r²SCAN predicts that the (10-10) surface plane of Ta2PdAl3 in P63/mmc (4.5 Å slab) has a N(E) within ~0.2 eV of E_F of 0.864 states/eV per atom.